DFT results

[transition-state theory on optB88-vdW//r²SCAN+rVV10 (no better than guessing on published processes)] Si(100)-(2×1), with one H on each dimer atom versus amorphous SiO2 with 4.1 OH per nm², initial uptake of dicarbonyl(methylcyclopentadienyl)(nitrosyl)molybdenum with no inhibitor, precursor at 10 Pa (remark: r2SCAN+rVV10 missed its lab check on sticking probabilities; first steps on ideal surfaces, not a film's selectivity; one patch of a glass that a learned potential made; the slab has a lower form; this approach missed its lab check on selectivity): log10 of the uptake rate on H-terminated Si normalized to that on SiO2 at 250 °C = -3.5, log10 of the uptake rate on H-terminated Si normalized to that on SiO2 at 350 °C = -2.9